DFT results

At the DFT (PBEsol) level, rhombohedral K3Cu3P2 [R-3m, #166] shows an incompressibility of 31 GPa.